Calculated properties

When CaZnAsF (P4/nmm) is calculated with DFT-PBEsol, the minimum optical phonon frequency ω_min at the Γ point (imaginary modes negative) is 81.12 cm^-1. We ran r²SCAN+D3(BJ)-ATM on InGa3BAs5 (Cm, no. 8) and found that its formation energy per atom is -0.26 eV atom⁻¹. We ran vdW-DF-cx on Hf2TaS2Se4 (P3m1, no. 156) and found that its density of states N(E) averaged over approximately E_F ± 0.2 eV is 0.298 states/eV per atom. When Fe4Al3Si (P4/mmm) is calculated with PBEsol+DMFT, the max. long-lived d moment (PM state) is 0.546 μ_B, the maximum short-time (τ = 0) d-shell moment is 1.702 μ_B and the ratio of the quasiparticle effective mass to the band mass is 1.581. When Cs2TiBr4Cl2 (I4/mmm, no. 139) is calculated with DFT (r2SCAN), the minimum optical phonon frequency ω_min at the Γ point (imaginary modes negative) is 32.97 cm^-1, the ⟨ε_∞⟩ is 3.357 and the orientationally averaged refractive index in the long-wavelength limit is 1.832. When YAg3P (P4mm, no. 99) (with the lattice vectors of YPt3P) is calculated with PBEsol+SOC, the density of states N(E) averaged over approximately E_F ± 0.2 eV is 0.376 states/eV per atom. We ran DD-r²SCANH on TiSiC2 (P3m1) and found that its calculated lowest direct bandgap is 1.564 eV. We ran DFT (r2SCAN) on Al7As5Sb2 (I-4m2) (remark: without LO-TO splitting) and found that its highest phonon wavenumber at q = 0 (without LO–TO splitting) is 378 cm^-1.